Calculated properties

Ca2Au4Zn3Ge (P-4m2) was studied in r²SCAN, where its ρλ along the worst axis equals 30.6 ×10⁻¹⁶ Ω m². Within r²SCAN+rVV10, Ba4CaTe5 (R-3m) is found to have an effective mass of conduction electrons within the a–b plane of 0.38 m_0 and an electron effective mass along c of 0.39 m_0. Cu2HgI2Cl2 (P2) was studied in r²SCAN+rVV10, where its 3p orbital population per Cl atom (occupied states) equals 5.6 and its centroid of the occupied Cl 3p PDOS (E_VBM = 0) equals -4.22 eV. Within r²SCAN+rVV10 shifted to the HSE06 gap, monoclinic C₇H₄BClF₃KO (P2₁/c) is found to have a threshold energy for direct absorption of 1 per micrometer of 4.26 eV, a calculated E_onset − E_g of 0.05 eV, a threshold energy for direct absorption of 10 per micrometer of 4.73 eV, a 589 nm absorption coefficient due to k-conserving transitions of 0.00 per μm and an ideal solar cell efficiency for a 0.5 μm thick absorber with direct absorption only of 0.0 %. Within r²SCAN, hexagonal Ta₄GaC₂P (P-6m2) is found to have a L* (CIELAB colour) of 74, an a* value of 3, a CIE b* of -2 and a CIE 1976 a,b chroma of 4. cubic Sc₁₂Fe₆Sn (Im-3) was studied in r²SCAN + SOC, where its spin magnetization μ₀M equals 0.24 T. tetragonal Nb₅MoRu₂ (I4/mmm) was studied in r²SCAN, where its shear elastic modulus equals 93.0 GPa, its elastic modulus (E) equals 246 GPa, its Poisson's ratio equals 0.32, its calculated density equals 9.63 g/cc, its bulk modulus (K) equals 228 GPa and its universal anisotropy factor A_U equals 0.55. monoclinic Ce(SH)₂Br (P2₁/m) was studied in r²SCAN, where its net spin moment equals 0.00 μ_B/atom. triclinic Ag₂OF₃ (P-1) was studied in r²SCAN+rVV10, where its conduction-band effective mass along a equals 0.45 m_0 and its effective electron mass along a direction 18° from [010] equals 8.5 m_0. Fr2TmAgCl6 (Fm-3m) was studied in r²SCAN+rVV10, where its electric field gradient V_zz at Fr equals 0.00 ×10²¹ V/m², its electric field gradient V_zz at Ag equals 0.00 ×10²¹ V/m², its electric field gradient V_zz at Tm equals 0.00 ×10²¹ V/m², its electric field gradient V_zz at Cl equals 6.19 ×10²¹ V/m², its η of the EFG at Cl equals 0.00 and its magnitude of the Cl quadrupole coupling constant equals 12.2 MHz. Within HSE, hexagonal Ca₃CoIn₃Sn₂ (P-62m) is found to have a calculated electronic band gap of 0.00 eV. Within r²SCAN, orthorhombic Pa₂OsSi₂ (Immm) is found to have a cell volume per atom of 18.8 Å3/atom. hexagonal Y₆FeBi₂ (P-62m) was studied in r²SCAN+rVV10, where its formation energy equals -0.52 eV/atom. Within HSE, orthorhombic NaSmGeO₄ (Pnma) (remark: 4f levels left out) is found to have a calculated smallest valence-to-conduction band separation at the same k-point of 5.54 eV. monoclinic La₄Cu₂Ag₅ (P2/m) was studied in r²SCAN, where its average QTAIM charge of La equals 1.44 e, its average QTAIM charge of Cu equals -0.74 e and its average QTAIM charge of Ag equals -0.85 e. Within r²SCAN, orthorhombic YAlB₄ (Pbam) is found to have an average QTAIM charge of Y of 1.71 e, an average QTAIM charge of Al of 2.16 e and an average QTAIM charge of B of -0.97 e.